DFT results

| Formula | Case | Method | Result |
|---|---|---|---|
| gaseous GaH2(OH2) | name: aquadihydridogallium | ωB97X-D3(BJ) | ZPE correction 0.990 eV; lowest vibrational frequency in the harmonic approximation 127 cm^-1; highest vibrational frequency in the harmonic approximation 3921 cm^-1 |
| gaseous SiH3(OtBu) | name: (tert-butoxy)silane | ωB97X-D3(BJ) | ZPE correction 4.154 eV |